Ti–O bond cleavage in Ti(OH)2F-OTi(OH)3 (a cluster model of TiO2) by H3PO4 in aqueous solution (3 further explicit waters, etchant at 1 mol/L, a path on which the metal first binds the new group) was studied in r2SCAN-D4/SMD//B3LYP-D4 (remark: this method missed its lab check; includes the metal's uptake of water; the metal may hold too few waters; forms with a further bridge, which can be much lower, were left out), where its Gibbs energy change ΔG for forming the prereaction complex from the separated reactants at 25 °C equals -7.6 kJ/mol, its free energy of the Ti–O bond-forming transition state TS1 relative to the isolated reactants at 25 °C equals -4.5 kJ/mol, its free energy of intermediate 1 (bond not yet cleaved, new ligand other than water bound to the metal) at 25 °C with respect to the separated reactants equals -36.7 kJ/mol, its Gibbs free energy of the second transition state (H transfer) relative to the separated reactants at 25 °C equals -6.7 kJ/mol, its relative Gibbs energy ΔG of INT2 (bond uncleaved, incoming non-water group bound to the metal, 25 °C, separated reactants as zero) equals -17.1 kJ/mol and its product-complex free energy at 25 °C, referenced to the free reactants equals 0.2 kJ/mol.
a single Rh adatom on bare β-Si3N4(0001) (unreacted with the surface) was studied in rev-vdW-DF2 (remark: the same calculation in r2SCAN+rVV10 missed its lab check; the surface is metastable, as it has a lower form), where its binding energy relative to the free atom (positive = bound) equals 5.33 eV.
Within r2SCAN with semicore states, an O atom (bonded to 2 In, 1 Ga and 1 Zn at 1.89 to 2.25 Å) in a-InGaZnO4 (defect-free, quenched sample 4) (remark: such values missed their lab check; a learned potential made the glass) is found to have a C_Q (e²qQ/h) of ¹⁷O of 2.59 MHz.
The reaction O-H* + MoO2(acac)2 → O-MoO2(acac)* + Hacac (MoO2(acac)2 = bis(acetylacetonato)dioxomolybdenum) on amorphous TiO2 surface with an OH density of 4.1 nm⁻² (1.46 nm² cell) was studied in rev-vdW-DF2//r2SCAN+rVV10 (remark: r2SCAN+rVV10 missed its lab check on barriers; a lower path may exist; one patch of a glass that a learned potential made; the saddle may be that of another motion), where its E_TS relative to the separated reactants equals -0.69 eV.